Crystal	Symmetry	Theory	Formation energy from the elements [eV atom⁻¹]
S2 Se4 Zr3	No. 164	optB86b-vdW	-1.5